1. Ru2FeSi (space group Fm-3m), (331) surface: r2SCAN+rVV10 vacuum work function 4.63 eV
2. (10-12) intermetallic Lu2In surface (space group No. 194): r2SCAN+rVV10 vacuum work function 3.70 eV
3. yttrium titanium nitride YTi4N5 (space group No. 71), (011) face: DFT (r2SCAN) vacuum work function 3.52 eV
4. lithium strontium niobium oxide Li2Sr2Nb3O10 (space group No. 139), (001) face: r2SCAN+rVV10 vacuum work function 2.52 eV
5. (10-11) hcp scandium surface: DFT (r2SCAN) vacuum work function 3.42 eV; vs observed: Sc (hcp, P63/mmc): work function = 3.5 eV
6. AgGaAl2 (space group R-3m), (10-11) surface: DFT (r2SCAN) vacuum work function 4.27 eV
7. terbium magnesium germanide Tb2MgGe2 (space group No. 127), (221) face: DFT (PBEsol) vacuum work function 3.65 eV
8. (111) intermetallic Nb5GaSn2 surface (space group No. 140): r2SCAN+rVV10 vacuum work function 4.18 eV
9. scandium telluride Sc5Te4 (space group No. 87), (110) face: DFT (r2SCAN) vacuum work function 3.17 eV
10. rock-salt ScAs (space group Fm-3m), (100) surface: DFT (r2SCAN) vacuum work function 4.34 eV
11. hafnium carbide Hf3C2 (space group No. 70), (103) face: DFT (r2SCAN) vacuum work function 3.53 eV
12. Ti2VMo2 (space group R-3m), (10-11) surface: DFT (r2SCAN) vacuum work function 3.64 eV
13. yttrium indium nitride Y6In2N (space group No. 225), (111) face: DFT (r2SCAN) vacuum work function 3.58 eV
14. (201) intermetallic ThNi2Sn2 surface (space group No. 129), spin-paired calculation: DFT (r2SCAN) vacuum work function 3.87 eV
15. (110) intermetallic SrCu9Sn4 surface (space group No. 140): DFT (r2SCAN) vacuum work function 3.39 eV
16. (110) L12 Cu3Al surface: DFT (r2SCAN) vacuum work function 4.57 eV